Within r²SCAN+U, LiMnF4 (P21/c) is found to have a phonon cut-off frequency ν_max of 694 cm^-1, a highest longitudinal-optic mode frequency at the Brillouin zone centre of 694 cm^-1, a mean vibrational frequency of 301 cm^-1, a T_D derived from the average phonon frequency of 578 K, a largest gap in the vibrational density of states (VDOS) of 15 cm^-1 and a ZPE of 56.1 meV per atom. rhombohedral SrCaO2 (R-3m) was studied in r2SCAN meta-GGA, where its phonon cut-off frequency ν_max equals 520 cm^-1, its highest longitudinal-optic mode frequency at the Brillouin zone centre equals 520 cm^-1, its mean vibrational frequency equals 255 cm^-1, its T_D derived from the average phonon frequency equals 489 K, its largest gap in the vibrational density of states (VDOS) equals 0 cm^-1 and its ZPE equals 47.4 meV per atom. ZrV2Se4 (Cm) was studied in r2SCAN meta-GGA, where its phonon cut-off frequency ν_max equals 286 cm^-1, its highest longitudinal-optic mode frequency at the Brillouin zone centre equals 281 cm^-1, its mean vibrational frequency equals 168 cm^-1, its T_D derived from the average phonon frequency equals 322 K, its largest gap in the vibrational density of states (VDOS) equals 0 cm^-1 and its ZPE equals 31.2 meV per atom. orthorhombic Na4Mn2O5 (Fddd) was studied in r²SCAN+U, where its phonon cut-off frequency ν_max equals 646 cm^-1, its highest longitudinal-optic mode frequency at the Brillouin zone centre equals 642 cm^-1, its mean vibrational frequency equals 319 cm^-1, its T_D derived from the average phonon frequency equals 612 K, its largest gap in the vibrational density of states (VDOS) equals 0 cm^-1 and its ZPE equals 59.4 meV per atom. Within r2SCAN meta-GGA, monoclinic CoSF (P2/m) is found to have a phonon cut-off frequency ν_max of 440 cm^-1, a mean vibrational frequency of 259 cm^-1, a T_D derived from the average phonon frequency of 497 K, a largest gap in the vibrational density of states (VDOS) of 0 cm^-1, a ZPE of 48.2 meV per atom and a specific heat capacity at constant volume c_V (T = 298 K) of 0.591 kJ/(kg K). Within r²SCAN+rVV10, tetragonal CaBiSe2F (P4/nmm) is found to have a phonon cut-off frequency ν_max of 405 cm^-1, a highest longitudinal-optic mode frequency at the Brillouin zone centre of 405 cm^-1, a mean vibrational frequency of 148 cm^-1, a T_D derived from the average phonon frequency of 284 K, a largest gap in the vibrational density of states (VDOS) of 0 cm^-1 and a ZPE of 27.5 meV per atom. Within r2SCAN meta-GGA, SrCu2O3 (Cmmm) is found to have a phonon cut-off frequency ν_max of 665 cm^-1, a mean vibrational frequency of 287 cm^-1, a T_D derived from the average phonon frequency of 551 K, a largest gap in the vibrational density of states (VDOS) of 24 cm^-1, a ZPE of 53.4 meV per atom and a specific heat capacity at constant volume c_V (T = 298 K) of 0.474 kJ/(kg K). When it is measured, the Debye temperature is 400 K (calorimetric, approximate value, low-temperature specific heat). Within r2SCAN meta-GGA, Cu3VTeS3 (R3m) is found to have a phonon cut-off frequency ν_max of 454 cm^-1, a highest longitudinal-optic mode frequency at the Brillouin zone centre of 451 cm^-1, a mean vibrational frequency of 213 cm^-1, a T_D derived from the average phonon frequency of 408 K, a largest gap in the vibrational density of states (VDOS) of 89 cm^-1 and a ZPE of 39.5 meV per atom.